crystal & symmetry & case & theory & remark & me* [m_e] & expt. \\
\hline
orthorhombic tridymite (SiO2) & C2221 & +1% uniaxial strain along [100] & PBEsol & - & 0.56 & SiO2 (amorphous): electron mass 0.5 m_e (film, tunnelling effective mass, thermally grown thin oxide, Fowler-Nordheim tunnelling) \\
Ba2CdO3 & I4/mmm & on the lattice of Sr2CdO3 & vdW-DF-C09 & doubtful & 0.54 & - \\
Ir4Sb4SeS3 & R3 & - & r2SCAN & doubtful & 0.98 & - \\
Rb2SnSe2O8 & R-3m & - & revTPSS & - & 0.58 & - \\
Ba2Al2O5 & P4/mmm & - & TASK & - & 0.67 & - \\
SrMg2O3 & Immm & on the lattice of BaMg2O3 & mBJ & - & 0.47 & - \\
MnGeO4 & C2/m & - & r2SCAN & doubtful & 1.06 & - \\
Cu2SO4 & P2/c & - & LDA+U & - & 0.63 & - \\
KAlSe2 & C2/c & - & SCAN & - & 0.27 & - \\
ZrO2 & Pca21 & - & PBEsol & doubtful & 1.90 & - \\
AgGaS2 & P3m1 & -3% uniaxial strain along [11-20] & HISS & doubtful: the cells may differ in a second way, such as a distortion that only some of them made, so their differences needn't come from the stated change & 0.54 & - \\
ScTaO4 & Cmmm & - & PBEsol & doubtful & 0.82 & - \\
SrSnS3 & Cmcm & - & HSE06 & - & 0.19 & - \\
C8H7ClO2Ru & P-1 & - & r2SCAN+D3(BJ) & doubtful & 3.24 & - \\
NaAlGeSe4 & I-4 & - & HSEsol & - & 0.56 & - \\
C6H7NO3 & P21/m & at 6 GPa & rVV10 & doubtful: two programs disagree under rVV10 & 2.88 & - \\
BaSrCd4O6 & C2/m & - & PBEsol & - & 0.22 & - \\
YAu3O6 & C2/m & - & PBEsol & - & 2.82 & - \\
Zr3Pt2NiSi3 & P3m1 & on the lattice of Ti3Pt2NiSi3 & WC & - & 1.10 & - \\
SrMg2Ta2O8 & R3m & - & PBEsol & - & 0.48 & - \\
SiTe & Cmc21 & -0.75% uniaxial strain along [001] & LDA & doubtful: the gap is so narrow that the bands may be inverted & 0.19 & - \\
C12H12Cl4N2Ni & P-1 & - & rVV10 & - & 0.99 & - \\
C22H12Te4 & P-1 & - & r2SCAN+rVV10 & doubtful & 2.87 & - \\
PbTiO3 & Amm2 & - & MS2 & - & 0.77 & - \\
Nb4Ir4Ga2BiSb & I-4 & +6.75% shear strain between [110] and [001] & r2SCAN & doubtful & 0.28 & - \\
Al3In2P2Sb3 & Cm & on the lattice of Al3In2As2Sb3 & r2SCAN & - & 0.09 & - \\
Mg2Sn2STe3 & P4mm & - & r2SCAN & doubtful: the gap is so narrow that the bands may be inverted & 0.18 & - \\
Mg3TeSe2 & Immm & -1% biaxial strain in the (010) plane & OFR2 & - & 0.28 & - \\
perovskite KZnF3 & Pm-3m & +1.2% biaxial strain in the (110) plane & WC & - & 0.44 & - \\
Li7TaO6 & R3 & +1% biaxial strain in the (10-10) plane & GLLB-SC & doubtful & 3.78 & - \\
SrTiN2O8 & C2/c & -2.4% biaxial strain in the (100) plane & r2SCAN & doubtful & 3.23 & - \\
RbHgTlCl6 & P312 & - & r2SCAN+SOC & - & 0.86 & - \\